When CdSnSb2 in Amm2 is calculated with LDA (remark: doubtful: it includes the strain energy of another functional's geometry), the total energy with respect to the I4̄2d-ordered phase is 41.63 meV per atom.
We ran HSE06 on ordered Mg₀.₅Hg₀.₅S in Cm (+2% (001) biaxial strain) and found that its longest center-to-vertex distance in the Hg coordination polyhedron is 2.583 Å and its strain perpendicular to the (001) plane is -2.552 %.
We ran PET-OMAD-S (machine-learned potential) on ordered Zn₀.₅Mg₀.₅Se in Pmc2₁ and found that its VRH shear modulus G is 17.96 GPa, its Hill Young's modulus EH is 48.45 GPa, its Poisson's ratio from the Hill-averaged bulk and shear moduli is 0.349, its polycrystalline longitudinal sound velocity is 4.274 km s⁻¹, its polycrystalline transverse sound velocity is 2.058 km s⁻¹ and its Debye temperature derived from elastic moduli is 238.0 K.
When Ti4GeN2 in Cmcm is calculated with r²SCAN, the unit-cell edge length a is 3.189 Å, the cell parameter along the b axis is 10.20 Å, the lattice parameter c is 10.63 Å, the crystal density is 5.609 g cm⁻³, the mean nearest-neighbor separation is 2.152 Å and the min. Ti–1NN distance is 2.067 Å.
When Sc₂Ti₆N in Fm3̄m (-1.5% uniaxial strain parallel to [001]) is calculated with CHGNet 0.3.0 (machine-learned potential), the strain energy per atom is 0.268 meV per atom and the applied uniaxial stress (σ > 0 for tension) is -0.303 GPa.
When rock-salt RbF in Fm-3m is calculated with r²SCAN (remark: doubtful), the hole effective mass (harmonic mean over directions) is 2.822 m_e.
We ran MACE-MPA-0 (machine-learned potential) on Sc₃Au₂Cu in P3̄m1 and found that its VRH shear modulus G is 38.48 GPa, its Hill Young's modulus EH is 99.89 GPa, its elastic stiffness constant C11 is 140.7 GPa, its elastic stiffness constant C12 is 59.36 GPa, its elastic stiffness constant C13 is 51.93 GPa and its elastic stiffness constant C33 is 134.5 GPa.
We ran HSE06 on MnFe₂Al in I4/mmm (remark: doubtful: the run may have ended in a false, metastable or unconverged electronic or spin state) and found that its calculated Eg is 0.0 eV.
When TaCo in Pm-3m is calculated with HSE06 (remark: not the ground state), the net magnetic moment μ is 1.0 Bohr magnetons per atom.
We ran PET-OMat-S+D3(BJ) (machine-learned potential) on TiSn₄S₈Se₂ in C2/m and found that its atomic volume is 23 Å^3/atom.
We ran LDA+U on U₃ReO₁₂ in Im3̄m and found that its maximum local spin moment is 0.212 Bohr magnetons.
We ran PET-OMAD-S (machine-learned potential) on TaW₅Mo₄ in P4/mmm (+1.5% (001) biaxial strain) and found that its strain energy per atom is 9.424 meV per atom and its half-trace of the in-plane stress tensor (compression negative) is 6.326 GPa.
When delta-AuSn in P6₃/mmc ((0001) biaxial strain, ε∥ = +2%, ε⊥ = 0) is calculated with r²SCAN, the mean nearest-neighbor separation is 2.858 Å, the min. Au–1NN distance is 2.793 Å and the longest center-to-vertex distance in the Au coordination polyhedron is 2.923 Å.
When FeGa₂ in P4/mmm is calculated with optB88-vdW (remark: not the ground state; doubtful), the atomic volume is 15 Å^3/atom.
When bcc elemental iron (parallel spins) is calculated with AM05, the net magnetic moment μ is 2.1 Bohr magnetons per atom. When Fe (Im-3m) is measured, the saturation moment per atom is 2.216 μB (extrapolated to 0 K).
We ran DD-RSH-CAM on C₁₇H₂₂B₁₀ in P1̄ (external pressure of 0.5 GPa) and found that its calculated Eg is 3.6 eV.
We ran OFR2 on ScRu₂As₂ in I4/mmm and found that its atomic volume is 17 Å^3/atom.
We ran r²SCAN on bcc columbium (+0.8% (110) biaxial strain) (remark: doubtful: two programs disagree under PBEsol) and found that its 589 nm refractive index is 2.961. As measured, unstrained Nb (Im-3m) has a refractive index of 2.93 (at 551 nm).
We ran optB88-vdW on Lu₂SbBi in R3̄m (remark: doubtful: it includes the strain energy of another functional's geometry) and found that its formation enthalpy is -0.9 eV per atom.
We ran r²SCAN on SrNiPdAlSi in Pma2 and found that its D(E) averaged from about 0.4 eV below to about 0.4 eV above EF is 0.582 states/eV per atom.
We ran PBEsol on CuHfO₃ in R3̄ and found that its D(E) averaged from about 0.2 eV below to about 0.2 eV above EF is 0.595 states/eV per atom, its near-EF spin polarization is -99.58 % and its maximum local spin moment is 0.615 Bohr magnetons.
We ran PBEsol on PtAgRu6 in P2/m and found that its calculated Eg is 0.0 eV.
We ran r2SCAN-L on Ru₆AlSi in P4/mmm and found that its formation enthalpy is 0.0 eV per atom.
We ran optB88-vdW on NiAs-type molybdenum mononitride ([112̄0], [11̄00] shear strain component = +5.4%) and found that its D(E) averaged from about 0.2 eV below to about 0.2 eV above EF is 0.511 states/eV per atom, its Fermi-surface average of vF is 6.422 10⁵ m/s, its strain energy per atom is 16.62 meV per atom and its shear component of the stress tensor is 9.782 GPa.